compound	theory	remark	result
SiC(11−20) (4H type) with a CoAl(110) overlayer	r2SCAN+rVV10	this method failed its lab check	work of interfacial separation per unit area 3.03 J m-2; work of adhesion (capped at twice the metal surface energy) 3.03 J m-2; wetting angle 82 °
cubic Pd13Te3(110)/FeB-type ZrGe(010) stack	r2SCAN+rVV10	-	interface separation energy 3.43 J m-2; shortest interatomic distance across the interface 2.39 Å; contact potential difference Φ(Pd13Te3) − Φ(ZrGe) 1.43 eV
cubic YPd3(110)/hexagonal InN(11-20) stack	r2SCAN+rVV10	this method failed a lab check: work of separation	interface separation energy 2.17 J m-2
hcp Lu(10-11)/monoclinic Y2SiO5(10-1) stack	r2SCAN+rVV10	this method failed a lab check: work of separation	interface separation energy 1.93 J m-2
R-3m Sb2Te3(0001) on Pbam Ca2SnO4(010)	r2SCAN+rVV10	-	interface separation energy 0.46 J m-2; shortest interatomic distance across the interface 2.16 Å; dipole-induced potential shift at the interface 1.04 eV
HfO2(100) (polar orthorhombic hafnia type) with a Mo(110) overlayer	r2SCAN+rVV10	this method failed a lab check: a work of adhesion's change between two substrates	work of interfacial separation per unit area 2.14 J m-2; work of adhesion (capped at twice the metal surface energy) 2.14 J m-2; wetting angle 112 °
half-Heusler VFeSb(110)/ferroelectric orthorhombic ZrO2(110) stack	r2SCAN+rVV10	-	interface separation energy 1.71 J m-2; shortest interatomic distance across the interface 1.73 Å; dipole-induced potential shift at the interface 1.34 eV
orthorhombic Ir3Si4(100)/orthorhombic TlF(001) stack	r2SCAN+rVV10	this method failed a lab check: work of separation	interface separation energy 1.38 J m-2
orthorhombic perovskite-structured LaInO3(001) with an Ir(111) overlayer	r2SCAN+rVV10	this method failed a lab check: a work of adhesion's change between two substrates	work of interfacial separation per unit area 1.99 J m-2; work of adhesion (capped at twice the metal surface energy) 1.99 J m-2; wetting angle 108 °
hexagonal CdS(11-20)/cubic Sc2O3(100) stack	r2SCAN+rVV10	-	interface separation energy 1.03 J m-2; shortest interatomic distance across the interface 2.10 Å; dipole-induced potential shift at the interface 1.61 eV
cubic LaB6(111)/hexagonal ZnO(11-20) stack	r2SCAN+rVV10	this method failed a lab check: work of separation	interface separation energy 1.41 J m-2
I4/mmm Rb2CaH4(001) on F-43m InSb(110)	r2SCAN+rVV10	-	interface separation energy 0.17 J m-2; shortest interatomic distance across the interface 3.61 Å; dipole-induced potential shift at the interface -0.62 eV
CsCl-type SmRh(111)/cubic Pd3Sn(111) stack	r2SCAN+rVV10	-	interface separation energy 2.79 J m-2; shortest interatomic distance across the interface 2.67 Å; contact potential difference Φ(SmRh) − Φ(Pd3Sn) -0.95 eV
cubic Fe4N(111)/hcp Tl(0001) stack	r2SCAN+rVV10	-	interface separation energy 2.02 J m-2; shortest interatomic distance across the interface 2.70 Å; contact potential difference Φ(Fe4N) − Φ(Tl) 1.06 eV
MnP-structured NiGe(111) with an Al3Sc(111) overlayer	r2SCAN+rVV10	this method failed its lab check	work of interfacial separation per unit area 2.42 J m-2; work of adhesion (capped at twice the metal surface energy) 2.42 J m-2; wetting angle 52 °
cubic FeCo(110)/cubic CaF2(110) stack	r2SCAN+rVV10	this method failed a lab check: work of separation	interface separation energy 0.88 J m-2